DFT results

optB88-vdW gives LaBrI2 [Cmcm] a bulk modulus K of 21 GPa.
r²SCAN predicts that CuTaGe [I4/mmm] (remark: doubtful) has a Drude plasma energy ħω_p averaged over directions of 3.165 eV, a basal-plane Drude plasma energy ħω_p of 3.275 eV, a Drude plasma frequency for light polarized along c of 2.933 eV and a ρ0λ along c of 33.98 10⁻¹⁶ Ω m².
DD-r2SCANH gives SnCs2Se3 [Cmcm, #63] a computed direct band gap of 2.202 eV.
HSE06 predicts that half-Heusler PtHfGe ((111) plane strained biaxially by +1.6%) has a computed direct band gap of 1.696 eV.
OFR2 gives Al2Ga3P2N3 [R3m, #160] (remark: doubtful: it includes the strain energy of another functional's geometry) an E_form of -0.52 eV atom⁻¹.
GGA-PBEsol predicts that Ga2V3TaC2 [P3m1, #156] has an elastic constant C33 of 316.6 GPa, an elastic constant C44 of 151.2 GPa, an isotropic Poisson ratio (VRH) of 0.227, a polycrystalline longitudinal sound velocity of 6.584 km s⁻¹, a polycrystalline transverse sound velocity of 3.915 km s⁻¹ and a θD^el of 559.9 K.
GGA-PBEsol predicts that Sn2Cd2HgTe5 [Imm2, #44] (remark: without LO-TO splitting) has an ω_max(Γ) of 119 cm^-1.
MS2 predicts that PdBaGe2 [R-3m, #166] has an atomic volume of 23.5 Å3/atom.